| Compound | Symmetry | Theory | Remark | Result | experiment |
|---|---|---|---|---|---|
| LaSiBO5 | P3121 | r2SCAN meta-GGA | has imaginary modes | electronic permittivity 3.29; refractive index 1.81; birefringence 0.009; reflectance below the gap 0.084; electronic polarisability 9.48 Å³ per formula unit; highest polar longitudinal frequency 1132 cm-1 | - |
| O<sub>7</sub>P<sub>2</sub>PdSr | Imma, no. 74 | r2SCAN meta-GGA | has imaginary modes | electronic permittivity 3.20; refractive index 1.79; birefringence 0.063; reflectance below the gap 0.080; electronic polarisability 15.1 Å³ per formula unit; highest polar longitudinal frequency 1262 cm-1 | - |
| AlCrO<sub>3</sub> | R-3, no. 148 | r2SCAN+U and HSE06 | - | electronic permittivity 4.05; ionic permittivity 6.09; refractive index 2.01; birefringence 0.033; reflectance below the gap 0.113; electronic polarisability 5.49 Å³ per formula unit | - |
| AgBa<sub>3</sub>O<sub>6</sub>Sb | R-3c, no. 167 | r2SCAN meta-GGA | - | electronic permittivity 4.03; ionic permittivity 11.1; refractive index 2.01; birefringence 0.077; reflectance below the gap 0.112; electronic polarisability 22.2 Å³ per formula unit | - |
| GeMgO<sub>8</sub>P<sub>2</sub> | C2/m, no. 12 | r2SCAN meta-GGA | - | electronic permittivity 2.91; ionic permittivity 5.55; refractive index 1.70; birefringence 0.038; reflectance below the gap 0.068; electronic polarisability 11.6 Å³ per formula unit | - |
| BRbSe<sub>3</sub> | P2<sub>1</sub>/c, no. 14 | HSE06 hybrid DFT | - | electronic permittivity 4.44; refractive index 2.11; birefringence 0.387; reflectance below the gap 0.127; electronic polarisability 16.8 Å³ per formula unit | - |
| In<sub>2</sub>O<sub>4</sub>Sr | Fd-3m, no. 227 | r2SCAN meta-GGA | - | electronic permittivity 3.79; ionic permittivity 5.72; refractive index 1.95; birefringence 0.000; reflectance below the gap 0.103; electronic polarisability 12.2 Å³ per formula unit | - |
| Mg2Zr5O12 | P-1 | r2SCAN meta-GGA | - | electronic permittivity 4.37; ionic permittivity 19.9; refractive index 2.09; birefringence 0.062; reflectance below the gap 0.124; electronic polarisability 28.1 Å³ per formula unit | - |
| MoO<sub>5</sub>P | P4/n, no. 85 | HSE06 hybrid DFT | - | electronic permittivity 3.84; refractive index 1.96; birefringence 0.061; reflectance below the gap 0.105; electronic polarisability 9.22 Å³ per formula unit | - |
| VF5 | Pnma | HSE06 hybrid DFT | - | electronic permittivity 2.45; refractive index 1.57; birefringence 0.054; reflectance below the gap 0.049; electronic polarisability 6.06 Å³ per formula unit | - |
| tetragonal CaO<sub>6</sub>Sr<sub>2</sub>W | - | r2SCAN meta-GGA | has imaginary modes | electronic permittivity 4.02; refractive index 2.01; birefringence 0.018; reflectance below the gap 0.112; electronic polarisability 16.6 Å³ per formula unit; highest polar longitudinal frequency 760 cm-1 | - |
| Bi<sub>2</sub>S<sub>3</sub> | C2/m, no. 12 | r2SCAN and r2SCAN+rVV10 | - | electronic permittivity 10.5; ionic permittivity 37.1; refractive index 3.24; birefringence 0.749; reflectance below the gap 0.279; electronic polarisability 24.5 Å³ per formula unit | Bi2S3 (orthorhombic, Pnma): electronic permittivity 10.9 |
| Ag<sub>2</sub>BeSe<sub>4</sub>Si | I-4, no. 82 | HSE06 hybrid DFT | - | electronic permittivity 6.46; refractive index 2.54; birefringence 0.079; reflectance below the gap 0.189; electronic polarisability 27.5 Å³ per formula unit | - |
| FeO<sub>6</sub>SnW | C2/c, no. 15 | HSE06 hybrid DFT | - | electronic permittivity 5.33; refractive index 2.31; birefringence 0.326; reflectance below the gap 0.157; electronic polarisability 14.3 Å³ per formula unit | - |
| Cl<sub>4</sub>Ta | C2/m, no. 12 | HSE06 hybrid DFT | - | electronic permittivity 3.92; refractive index 1.98; birefringence 0.478; reflectance below the gap 0.108; electronic polarisability 14.3 Å³ per formula unit | - |
| HgO<sub>2</sub>Rb<sub>2</sub> | I4/mmm, no. 139 | HSE06 hybrid DFT | - | electronic permittivity 2.84; refractive index 1.68; birefringence 0.211; reflectance below the gap 0.065; electronic polarisability 11.0 Å³ per formula unit | - |
| La6Ge2RuS14 | P3 | HSE06 hybrid DFT | - | electronic permittivity 6.35; refractive index 2.52; birefringence 0.036; reflectance below the gap 0.186; electronic polarisability 82.6 Å³ per formula unit | - |
| BaMn(AsO4)2 | C2/m | HSE06 hybrid DFT | - | electronic permittivity 3.66; refractive index 1.91; birefringence 0.115; reflectance below the gap 0.098; electronic polarisability 18.8 Å³ per formula unit | - |
| GeIrMnTi | F-43m, no. 216 | r2SCAN meta-GGA | - | electronic permittivity 26.1; ionic permittivity 25.2; refractive index 5.11; birefringence 0.000; reflectance below the gap 0.453; electronic polarisability 11.3 Å³ per formula unit | - |
| pseudowollastonite (CaO<sub>3</sub>Si) | C2/c, no. 15 | HSE06 hybrid DFT | - | electronic permittivity 2.63; refractive index 1.62; birefringence 0.039; reflectance below the gap 0.056; electronic polarisability 5.55 Å³ per formula unit | CaO3Si (phase not stated): refractive index 1.63 (powder); CaO3Si (wollastonite, P-1): size of the birefringence 0.014 (at 589 nm, gamma minus alpha) |
| BaAu2SiSeS3 | P1 | r2SCAN and r2SCAN+rVV10 | - | electronic permittivity 6.16; ionic permittivity 5.66; refractive index 2.48; birefringence 0.232; reflectance below the gap 0.181; electronic polarisability 29.9 Å³ per formula unit | - |
| Ba2Cu2Cd2S5 | C2/m | r2SCAN meta-GGA | - | electronic permittivity 6.20; ionic permittivity 8.36; refractive index 2.49; birefringence 0.184; reflectance below the gap 0.182; electronic polarisability 38.5 Å³ per formula unit | - |
| I<sub>2</sub>O<sub>6</sub>S | C2/c, no. 15 | HSE06 hybrid DFT | - | electronic permittivity 4.38; refractive index 2.09; birefringence 0.631; reflectance below the gap 0.125; electronic polarisability 18.1 Å³ per formula unit | - |
| Ba<sub>3</sub>Hf<sub>2</sub>Se<sub>7</sub> | I4/mmm, no. 139 | r2SCAN and r2SCAN+rVV10 | - | electronic permittivity 7.90; ionic permittivity 39.1; refractive index 2.81; birefringence 0.158; reflectance below the gap 0.226; electronic polarisability 59.1 Å³ per formula unit | - |